DFT (LDA) gives CsBrF<sub>2</sub> [#194] a calculated E<sub>g</sub> of 2.98 eV.
DFT (LDA) predicts that Pb<sub>2</sub>LaTaO<sub>6</sub> (lead lanthanum tantalum oxide) [#148] has a calculated E<sub>g</sub> of 2.75 eV.
LAK gives CsO<sub>3</sub>Cl [#160] (at the lattice parameters of CsO<sub>3</sub>Br) a calculated E<sub>g</sub> of 6.17 eV.
HSEsol gives B<sub>5</sub>P<sub>3</sub>Sb<sub>2</sub> [#160] (ε<sub>biax</sub> = +3% in the (0001) plane) a calculated E<sub>g</sub> of 0.90 eV.
AM05 gives ZrVW intermetallic [#129] (at the lattice parameters of TiVW) a calculated E<sub>g</sub> of 0.00 eV.
BEEF-vdW predicts that AlPd<sub>3</sub> intermetallic [#166] has a calculated E<sub>g</sub> of 0.00 eV.
PBEsol+D3 predicts that Ba2AuP [Fm-3m] (+1.5% biaxial strain in the (111) plane, other dimensions held) has a calculated E<sub>g</sub> of 0.51 eV.
PBEsol+U predicts that AgZnAsSe<sub>4</sub> [#82] has a calculated E<sub>g</sub> of 0.78 eV.
DFT-HSE06 gives In<sub>4</sub>NSb<sub>2</sub>As [#8] a calculated E<sub>g</sub> of 0.00 eV.
DFT-HSE06 gives Y3GaAlN5 [R3m] (on the lattice of In3GaAlN5) a calculated E<sub>g</sub> of 2.69 eV.
HSE03 gives YVO<sub>4</sub> (yttrium vanadium oxide) [#88] (at the lattice parameters of ScVO<sub>4</sub>) a calculated E<sub>g</sub> of 4.16 eV. When unstrained YVO4 (I41/amd) is measured, the band gap is 3.7 eV (host lattice of activated phosphor).
DD-PBE0 predicts that MgZnSiS<sub>4</sub> [#74] has a calculated E<sub>g</sub> of 1.80 eV.
RS-DDH gives Sr2GeO4 [Ama2] a calculated E<sub>g</sub> of 6.21 eV.
DFT-HSE06 gives Sn<sub>2</sub>ReMoS<sub>8</sub> (tin rhenium molybdenum sulfide) [#156] a calculated E<sub>g</sub> of 0.00 eV.
DFT-HSE06 predicts that SrHfV<sub>2</sub>O<sub>8</sub> (strontium hafnium vanadium oxide) [#12] (+1.5% axial strain in the [001] direction) has a calculated E<sub>g</sub> of 4.61 eV.
DFT-PBEsol predicts that Cd<sub>9</sub>Li intermetallic [#123] (at the lattice parameters of Ag<sub>9</sub>Li) has a calculated E<sub>g</sub> of 0.00 eV.
DFT-r2SCAN gives MgLaY [I4mm] (+1.12% shear strain between [110] and [001]) a calculated E<sub>g</sub> of 0.00 eV.
LDA (VWN) gives NaIrS2 [R3m] a calculated E<sub>g</sub> of 0.74 eV.
r2SCAN+D3(BJ) predicts that AuC<sub>2</sub>N<sub>3</sub> [#63] has a calculated E<sub>g</sub> of 2.52 eV.
DFT-r2SCAN gives Sr<sub>2</sub>PdCuAs<sub>2</sub> (strontium palladium copper arsenide) [#187] a calculated E<sub>g</sub> of 0.00 eV.
WC predicts that ReB3 [R-3m] has a calculated E<sub>g</sub> of 0.00 eV.
HSEsol predicts that ordered In<sub>0.25</sub>Ga<sub>0.5</sub>Al<sub>0.25</sub>P [#156] (at the lattice parameters of InGa<sub>2</sub>AlAs<sub>4</sub>) has a calculated E<sub>g</sub> of 1.41 eV.
rVV10 gives Pd<sub>3</sub>TeS<sub>2</sub>Se<sub>3</sub> [#156] a calculated E<sub>g</sub> of 0.00 eV.
DFT-HSE06 predicts that InAl<sub>3</sub>AsBi<sub>3</sub> [#160] (at the lattice parameters of InAl<sub>3</sub>AsSb<sub>3</sub>) has a calculated E<sub>g</sub> of 0.00 eV.
DFT (LDA) predicts that ZnZrTa intermetallic [#67] has a calculated E<sub>g</sub> of 0.00 eV.
DD-r2SCANH predicts that CaMgAsCl [R-3m] has a calculated E<sub>g</sub> of 3.47 eV.
optB88-vdW gives SrMg<sub>2</sub>TeO<sub>6</sub> [#148] (at 5 gigapascals) a calculated E<sub>g</sub> of 3.37 eV.
DFT-r2SCAN gives Sr<sub>8</sub>IrRu<sub>3</sub> intermetallic [#221] a calculated E<sub>g</sub> of 0.00 eV.
DD-PBE0 gives BN [Fmm2] a calculated E<sub>g</sub> of 5.27 eV. Experiment gives BN (hexagonal, P63/mmc) a band gap of 5.9 eV (direct).
evGW@r2SCAN gives VInF<sub>3</sub> (vanadium indium fluoride) [#221] (ε<sub>biax</sub> = -2% in the (111) plane) a calculated E<sub>g</sub> of 3.29 eV.
DFT-HSE06 gives As₂BrCa₄I [R-3m] a calculated E<sub>g</sub> of 2.23 eV.
PBEsol0+SOC gives MgPb<sub>3</sub>Sn<sub>2</sub>Te<sub>6</sub> (magnesium lead tin telluride) [#12] a calculated E<sub>g</sub> of 0.89 eV.